Computed values

compound & space group & functional & remark & formation energy [eV per atom] \\
\hline
Sr$_4$Sb$_3$AsH$_4$ & Cm, No. 8 & hybrid DFT (HSE06) & - & -0.67 \\
GaAl2Sb3 & C222 & DFT (PBEsol) & - & -0.12 \\
Pd$_3$TiSi$_8$ & Pm$\bar{3}$m, No. 221 & DFT (r2SCAN) & - & -0.08 \\
TlHBr$_2$ & I4/mcm, No. 140 & DFT (PBEsol) & - & -0.66 \\
ZrPdAl2 & Cmcm & AM05 & - & -0.73 \\
TaZr$_2$C$_2$ & C2/c, No. 15 & r²SCAN+SOC & - & -0.86 \\
Zn3InAlSe3S3 & P1 & r²SCAN+D4 & doubtful: it includes the strain energy of another functional's geometry & -0.93 \\
Ga$_2$In$_2$P$_3$Sb & Amm2, No. 38 & DFT (r2SCAN) & - & -0.32 \\